Simulation summary

GeMoSi3W [#38] by SevenNet-0 (machine-learned potential) -> shear modulus (Hill average) 54.94 GPa, Young's modulus (Hill average) 150.8 GPa
CdMgO3Zn [#156] by SevenNet-0 (machine-learned potential) -> shear modulus (Hill average) 51.74 GPa, Young's modulus (Hill average) 139.9 GPa, elastic constant C11 237.6 GPa, elastic constant C12 126.9 GPa, elastic constant C13 107.7 GPa, elastic constant C33 259.2 GPa